Relaxed structures from a DFT study of As on In's site at the In core of the 30° Shockley partial in InP (F-43m)

They can include metastable forms and reference structures, such as a clean host or a free molecule. Learned potentials proposed many of the starting structures, and made any amorphous part.

The defect in the dipole's cell (AsIn287P288, charge +2), relaxed in r2SCAN:
576
Lattice="22.3452 -20.4671 0.9988 21.172 20.4671 -0.9253 0 0 16.707" pbc="T T T"
P 13.007 9.792 -0.406
P 27.514 9.778 -0.253
In 15.431 10.645 -0.284
In 29.911 10.637 -0.337
P 15.457 13.216 -0.266
P 17.894 6.391 -0.228
P 25.141 6.376 -0.194
In 20.312 7.229 -0.191
In 27.54 7.227 -0.248
P 20.284 9.785 -0.207
In 22.697 10.63 -0.2
P 22.699 13.186 -0.16
In 17.888 14.048 -0.177
In 25.106 14.036 -0.195
In 25.209 3.825 -0.131
P 17.954 16.611 -0.085
P 25.129 16.59 -0.111
In 20.383 17.473 -0.059
In 15.861 0.442 0.035
In 22.945 0.415 0.024
P 13.524 -0.481 0.142
In 28.007 -2.98 0.242
In 13.551 -3.035 0.295
P 30.533 -7.225 0.392
P 32.993 -3.742 0.382
In 11.179 -6.568 0.487
In 32.951 -6.336 0.486
P 11.229 -4.054 0.498
P 8.742 -7.291 0.623
In 6.348 -3.01 0.743
In 35.429 -2.932 0.859
P 6.388 -0.446 0.876
In 4.055 0.467 0.997
P 42.916 -0.432 1.09
In 40.516 0.429 1.152
P 4.407 3.001 1.25
P 35.611 -0.404 1.318
In 6.86 3.831 1.308
P 6.922 6.388 1.422
In 35.929 3.916 1.546
P 9.974 -0.64 1.636
P 35.975 6.455 1.57
In 9.36 7.202 1.617
P 11.893 2.92 1.719
P 33.538 3.11 1.719
In 31.16 7.255 1.69
P 31.143 9.803 1.722
In 11.794 10.666 1.664
In 14.303 3.826 1.844
P 14.244 6.384 1.763
P 28.768 6.384 1.826
In 16.667 7.235 1.847
P 16.65 9.797 1.815
In 26.311 10.629 1.843
In 28.816 3.833 1.907
P 21.525 6.378 1.904
In 23.933 7.226 1.897
P 23.904 9.781 1.885
In 19.072 10.637 1.878
P 19.087 13.197 1.915
P 26.306 13.183 1.879
In 21.505 14.047 1.935
P 31.283 -0.462 1.994
P 19.184 2.977 1.954
P 26.429 2.967 1.955
In 21.595 3.824 1.97
P 21.559 16.606 2.027
In 23.974 17.469 2.002
P 24.198 -0.44 2.102
In 12.244 0.409 2.145
In 19.352 0.428 2.135
In 26.598 0.416 2.062
P 16.952 -0.426 2.185
P 19.52 -17.483 2.303
In 21.935 -16.618 2.253
P 22.004 -14.061 2.337
In 24.423 -13.211 2.343
In 22.001 -6.389 2.34
P 21.936 -3.834 2.262
In 17.105 -2.98 2.299
In 24.347 -2.992 2.269
In 17.211 -13.179 2.407
P 24.445 -10.652 2.373
P 17.207 -10.631 2.43
In 19.617 -9.787 2.379
In 26.866 -9.812 2.419
P 26.857 -7.25 2.386
P 19.589 -7.233 2.359
In 14.755 -6.404 2.449
P 14.712 -3.849 2.409
P 29.235 -3.845 2.359
In 31.649 -2.97 2.401
In 33.516 0.65 2.373
In 29.277 -6.406 2.463
In 9.964 -3.105 2.48
P 31.727 -10.686 2.56
In 12.379 -9.822 2.568
P 12.36 -7.274 2.61
P 34.165 -7.22 2.601
In 7.536 -6.441 2.72
In 36.599 -6.405 2.826
P 7.561 -3.89 2.78
In 7.819 0.426 2.807
P 36.662 -3.842 2.923
In 39.108 -3.009 3.02
P 2.953 -0.437 3.099
P 39.363 -0.459 3.246
In 0.562 0.436 3.155
In 36.985 0.382 3.379
P 8.134 2.926 3.38
P 37.101 2.964 3.582
In 10.592 3.722 3.746
P 10.583 6.307 3.728
In 34.778 7.285 3.675
In 32.376 3.99 3.825
P 32.353 6.511 3.799
In 13 7.209 3.833
P 13.005 9.785 3.771
In 29.935 10.641 3.826
P 17.886 6.38 3.949
In 27.559 7.238 3.919
P 27.53 9.79 3.919
In 15.431 10.633 3.9
P 15.456 13.198 3.925
P 15.527 2.971 3.969
P 30.04 2.964 3.97
In 17.952 3.822 4.025
In 25.218 3.823 4.04
P 25.157 6.377 3.978
In 20.305 7.226 3.986
P 20.284 9.785 3.968
In 22.699 10.636 3.975
P 22.712 13.196 4.013
In 17.882 14.039 4.01
In 25.123 14.053 3.98
In 30.118 0.388 4.118
P 22.82 2.97 4.063
P 17.943 16.598 4.114
P 25.186 16.615 4.062
In 20.366 17.462 4.129
P 27.738 -0.458 4.198
P 20.597 -0.434 4.206
In 15.664 0.426 4.236
In 22.992 0.42 4.186
P 23.125 -17.476 4.338
In 25.55 -16.615 4.343
In 20.725 -2.986 4.345
In 18.323 -16.619 4.403
P 25.627 -14.058 4.436
In 20.804 -13.204 4.433
P 23.209 -7.243 4.437
P 25.564 -3.85 4.378
P 18.324 -3.836 4.38
In 27.978 -3.002 4.419
P 13.225 -0.436 4.369
P 18.394 -14.061 4.478
In 28.053 -13.214 4.502
P 28.09 -10.651 4.518
P 20.815 -10.646 4.465
In 16.008 -9.79 4.53
In 23.231 -9.8 4.458
P 15.981 -7.242 4.521
In 18.384 -6.389 4.45
In 25.627 -6.407 4.463
P 32.99 -3.736 4.543
In 13.478 -2.987 4.476
P 13.607 -10.647 4.626
In 30.518 -9.806 4.63
P 30.533 -7.23 4.568
In 11.117 -6.361 4.672
In 32.95 -6.326 4.659
P 11.061 -3.771 4.69
P 8.74 -7.272 4.795
In 6.433 -3.003 4.91
In 35.454 -2.977 5.018
P 6.724 -0.442 5
In 4.276 0.425 5.139
In 33.587 0.653 5.163
P 42.877 -0.445 5.298
In 40.496 0.431 5.378
P 4.441 2.979 5.415
P 35.826 -0.475 5.503
In 6.882 3.811 5.465
P 6.931 6.375 5.586
In 35.957 3.911 5.679
P 35.985 6.452 5.745
In 9.363 7.199 5.786
In 11.793 10.664 5.838
P 11.841 2.885 5.926
P 33.574 3.102 5.88
P 14.23 6.359 5.944
In 31.141 7.297 5.905
P 31.136 9.836 5.917
In 14.273 3.794 6.032
In 28.812 3.836 6.032
P 28.762 6.391 6.004
In 16.656 7.218 6.026
P 16.647 9.781 5.997
In 26.312 10.623 6.014
P 19.192 2.978 6.125
P 26.424 2.969 6.135
In 21.601 3.823 6.141
P 21.528 6.378 6.076
In 23.938 7.223 6.064
P 23.905 9.777 6.058
In 19.07 10.626 6.055
P 19.093 13.187 6.092
P 26.301 13.175 6.058
In 21.509 14.044 6.109
P 31.468 -0.389 6.199
P 21.57 16.603 6.198
In 23.983 17.477 6.162
P 16.976 -0.434 6.281
P 24.162 -0.446 6.306
In 19.371 0.428 6.267
In 26.547 0.417 6.275
In 21.928 -16.613 6.433
P 21.928 -3.838 6.45
P 19.514 -17.48 6.479
P 22.003 -14.057 6.516
In 24.419 -13.201 6.522
P 24.447 -10.643 6.55
P 19.585 -7.233 6.544
In 21.996 -6.392 6.522
P 14.714 -3.854 6.536
P 29.255 -3.826 6.527
In 17.107 -2.985 6.456
In 24.337 -2.997 6.451
In 17.218 -13.179 6.577
P 17.209 -10.629 6.614
In 19.618 -9.787 6.559
In 26.869 -9.804 6.597
P 26.865 -7.241 6.562
In 14.763 -6.406 6.607
In 29.286 -6.392 6.633
In 31.668 -2.921 6.559
In 12.103 0.401 6.565
P 31.728 -10.691 6.735
In 12.379 -9.816 6.705
P 12.364 -7.272 6.701
P 34.161 -7.224 6.774
In 7.533 -6.461 6.905
In 9.928 -3.105 6.919
In 36.595 -6.415 7.014
P 7.53 -3.913 6.998
P 36.649 -3.852 7.119
In 39.09 -3.001 7.209
P 2.991 -0.428 7.199
In 7.676 0.443 7.232
In 0.595 0.435 7.292
P 39.31 -0.447 7.474
In 36.938 0.464 7.592
P 8.089 2.962 7.582
P 9.93 -0.631 7.742
P 37.109 3.011 7.758
In 34.77 7.298 7.836
In 10.56 3.741 7.943
In 32.357 3.918 7.949
P 10.575 6.321 7.908
P 13.007 9.787 7.946
P 32.364 6.459 7.973
In 12.996 7.212 8.01
In 29.913 10.637 8.018
P 15.556 2.976 8.142
P 30.004 3.004 8.14
P 17.895 6.39 8.125
In 27.544 7.228 8.095
P 20.285 9.783 8.146
P 27.515 9.779 8.098
In 15.433 10.632 8.08
In 22.699 10.629 8.15
P 15.463 13.2 8.108
In 30.168 0.461 8.214
P 22.811 2.968 8.244
In 17.968 3.838 8.196
In 25.21 3.823 8.215
P 25.143 6.375 8.158
In 20.313 7.228 8.159
P 22.701 13.185 8.191
In 17.892 14.039 8.184
In 25.108 14.035 8.156
P 25.131 16.589 8.242
P 17.961 16.6 8.282
In 20.389 17.468 8.303
P 20.544 -0.43 8.395
P 27.797 -0.442 8.358
In 15.862 0.442 8.387
In 22.947 0.416 8.38
P 23.137 -17.476 8.506
In 25.563 -16.617 8.504
In 20.706 -2.982 8.525
P 13.524 -0.48 8.494
In 18.347 -16.61 8.585
P 25.631 -14.06 8.603
In 20.81 -13.2 8.612
P 20.822 -10.644 8.642
In 23.236 -9.797 8.638
P 23.217 -7.24 8.614
In 18.369 -6.384 8.63
In 25.634 -6.4 8.637
P 18.3 -3.829 8.561
P 25.575 -3.841 8.553
In 13.552 -3.034 8.649
In 27.989 -2.992 8.58
P 18.4 -14.055 8.655
In 28.061 -13.228 8.67
P 28.09 -10.661 8.692
In 15.992 -9.785 8.706
P 15.96 -7.232 8.702
P 30.525 -7.236 8.742
P 32.964 -3.754 8.713
P 13.58 -10.62 8.803
In 30.516 -9.814 8.805
In 11.18 -6.566 8.842
In 32.943 -6.346 8.833
P 11.229 -4.052 8.851
P 8.743 -7.29 8.978
In 6.35 -3.012 9.094
In 35.402 -2.987 9.19
P 6.39 -0.448 9.23
In 4.057 0.467 9.354
P 42.934 -0.438 9.472
In 40.54 0.427 9.547
P 4.407 3.001 9.604
P 35.643 -0.433 9.652
In 6.861 3.831 9.662
P 6.922 6.388 9.777
In 35.974 3.921 9.858
P 35.978 6.456 9.91
P 9.975 -0.639 9.986
In 9.36 7.201 9.972
In 11.797 10.66 10.016
P 11.893 2.92 10.072
P 33.553 3.158 10.072
P 14.245 6.383 10.116
In 31.148 7.28 10.067
P 31.138 9.822 10.094
In 14.303 3.825 10.197
In 28.798 3.853 10.224
P 28.76 6.401 10.183
In 16.668 7.23 10.204
In 23.932 7.227 10.245
P 16.654 9.79 10.177
P 23.904 9.781 10.237
In 19.076 10.631 10.233
In 26.31 10.63 10.194
P 26.307 13.183 10.231
In 33.49 0.676 10.316
P 19.183 2.977 10.306
P 26.42 2.972 10.311
In 21.592 3.824 10.32
P 21.524 6.378 10.256
P 19.095 13.191 10.273
In 21.511 14.042 10.29
P 31.286 -0.461 10.376
In 26.583 0.422 10.433
P 21.568 16.601 10.385
In 23.98 17.467 10.357
P 16.95 -0.426 10.539
P 24.19 -0.44 10.47
In 12.245 0.409 10.497
In 19.349 0.428 10.488
In 21.947 -16.617 10.609
P 21.936 -3.834 10.619
In 24.347 -2.992 10.626
P 19.534 -17.484 10.656
P 22.007 -14.06 10.694
In 17.217 -13.178 10.749
In 24.425 -13.21 10.698
P 24.446 -10.65 10.728
In 19.619 -9.786 10.731
P 19.589 -7.233 10.714
P 26.857 -7.247 10.739
In 22.001 -6.389 10.695
P 29.228 -3.841 10.706
In 17.105 -2.979 10.654
In 31.645 -2.993 10.74
P 17.208 -10.631 10.782
In 26.867 -9.81 10.771
In 14.756 -6.402 10.804
In 29.277 -6.407 10.809
P 14.712 -3.847 10.764
In 9.964 -3.103 10.834
P 31.727 -10.687 10.916
In 12.378 -9.816 10.923
P 34.166 -7.225 10.948
P 12.36 -7.269 10.967
In 7.536 -6.439 11.074
P 7.562 -3.889 11.133
In 36.595 -6.4 11.186
In 7.823 0.427 11.159
P 36.646 -3.821 11.282
In 39.104 -3.017 11.375
P 2.965 -0.44 11.461
In 0.578 0.437 11.524
P 39.303 -0.458 11.626
In 36.936 0.423 11.734
P 8.135 2.927 11.734
P 37.122 2.979 11.913
In 34.783 7.275 12.017
In 10.594 3.722 12.1
P 10.585 6.308 12.082
P 13.007 9.787 12.125
In 32.342 3.972 12.167
P 32.36 6.489 12.163
In 13.002 7.209 12.187
In 29.927 10.655 12.19
P 15.526 2.971 12.323
P 30.007 3 12.315
P 17.887 6.377 12.304
P 25.148 6.383 12.333
In 20.306 7.224 12.34
In 27.545 7.248 12.273
P 20.287 9.782 12.323
P 27.524 9.798 12.275
In 15.431 10.638 12.255
In 22.7 10.634 12.329
P 15.457 13.208 12.28
In 25.126 14.051 12.334
P 22.812 2.971 12.417
In 17.952 3.819 12.38
In 25.205 3.831 12.39
P 22.717 13.193 12.368
In 17.887 14.039 12.363
P 25.191 16.613 12.417
In 22.978 0.421 12.545
In 30.121 0.451 12.461
P 17.944 16.601 12.466
In 20.37 17.462 12.481
P 20.587 -0.437 12.562
P 27.766 -0.446 12.563
In 15.662 0.426 12.59
P 23.131 -17.474 12.697
In 25.556 -16.612 12.7
P 18.322 -3.84 12.735
P 25.578 -3.839 12.735
In 20.723 -2.988 12.702
P 13.223 -0.436 12.723
In 18.359 -16.61 12.754
P 18.392 -14.056 12.83
P 25.629 -14.055 12.791
In 20.807 -13.199 12.788
P 20.817 -10.643 12.819
In 23.234 -9.795 12.814
P 23.216 -7.237 12.792
In 18.381 -6.393 12.805
In 25.635 -6.398 12.818
In 13.478 -2.986 12.831
In 27.993 -2.993 12.774
In 28.055 -13.211 12.857
P 28.091 -10.646 12.872
In 16.006 -9.797 12.882
P 15.978 -7.248 12.875
P 30.529 -7.225 12.92
P 32.969 -3.761 12.881
P 13.605 -10.658 12.979
In 30.517 -9.805 12.985
In 11.116 -6.359 13.028
In 32.952 -6.359 13.012
P 11.06 -3.769 13.045
P 8.737 -7.262 13.154
In 6.436 -3.001 13.264
In 35.386 -2.966 13.352
P 6.733 -0.441 13.354
As 33.515 0.71 13.42
In 4.289 0.427 13.495
P 42.858 -0.443 13.65
In 40.478 0.442 13.735
P 4.446 2.981 13.77
In 6.886 3.815 13.82
P 35.569 -0.348 13.853
P 6.934 6.379 13.94
In 35.987 3.865 14.017
P 35.954 6.407 14.095
In 9.366 7.203 14.14
P 33.574 2.943 14.184
In 11.799 10.666 14.193
P 11.842 2.886 14.28
P 14.231 6.361 14.298
In 31.137 7.291 14.26
P 16.649 9.783 14.349
P 31.135 9.828 14.27
In 14.274 3.795 14.387
In 28.782 3.857 14.391
P 21.525 6.378 14.433
P 28.752 6.404 14.357
In 16.656 7.219 14.379
In 23.933 7.225 14.422
P 23.902 9.779 14.414
In 19.072 10.627 14.408
In 26.308 10.624 14.373
P 19.095 13.188 14.445
P 26.3 13.176 14.415
P 31.616 -0.304 14.479
P 19.19 2.977 14.481
P 26.408 2.972 14.485
In 21.598 3.824 14.498
In 21.512 14.044 14.461
P 21.573 16.603 14.549
In 23.985 17.477 14.514
P 16.971 -0.436 14.636
In 19.364 0.427 14.623
In 26.543 0.423 14.63
P 24.161 -0.445 14.656
P 19.517 -17.472 14.841
In 21.936 -16.606 14.79
P 21.93 -3.839 14.804
In 17.104 -2.988 14.81
In 24.341 -2.996 14.807
P 22.005 -14.05 14.871
In 17.199 -13.203 14.932
In 24.423 -13.191 14.876
P 24.456 -10.631 14.904
In 19.609 -9.797 14.913
P 19.582 -7.241 14.898
P 26.888 -7.214 14.917
In 21.995 -6.396 14.876
P 14.712 -3.858 14.89
P 29.303 -3.764 14.886
In 31.748 -2.921 14.935
In 12.104 0.402 14.919
P 17.196 -10.65 14.967
In 26.881 -9.784 14.952
In 14.761 -6.411 14.961
In 29.314 -6.355 14.991
P 31.731 -10.685 15.089
In 12.378 -9.823 15.059
P 12.363 -7.278 15.054
P 34.165 -7.219 15.131
In 7.529 -6.454 15.263
In 9.928 -3.103 15.274
In 36.59 -6.374 15.351
P 7.529 -3.908 15.355
P 36.627 -3.79 15.448
P 2.992 -0.427 15.546
In 39.084 -2.985 15.55
In 0.598 0.438 15.635
In 7.68 0.444 15.588
P 39.212 -0.422 15.785
P 8.091 2.964 15.937
In 36.835 0.509 16.002
P 9.931 -0.63 16.099
P 37.091 3.041 16.133
In 34.768 7.278 16.202
In 10.562 3.743 16.297
P 10.576 6.323 16.261
P 32.376 6.395 16.288
In 32.357 3.841 16.351
In 12.998 7.215 16.364
P 15.556 2.976 16.496
P 29.982 3.008 16.479
In 30.222 0.486 16.605
P 22.81 2.967 16.598
In 17.967 3.838 16.551
P 20.542 -0.432 16.747
P 27.835 -0.432 16.676
P 23.138 -17.475 16.861
In 18.342 -16.601 16.944
In 25.564 -16.614 16.857
P 18.298 -3.833 16.913
P 25.591 -3.833 16.904
In 20.704 -2.984 16.878
P 25.633 -14.056 16.956
P 18.392 -14.049 17.012
In 20.806 -13.197 16.966
In 28.063 -13.223 17.022
P 28.094 -10.654 17.045
P 20.822 -10.641 16.995
In 23.238 -9.793 16.991
P 23.223 -7.236 16.966
In 18.366 -6.389 16.983
In 25.641 -6.393 16.992
In 15.988 -9.795 17.06
P 15.958 -7.241 17.055
P 13.577 -10.638 17.153
In 30.519 -9.806 17.157
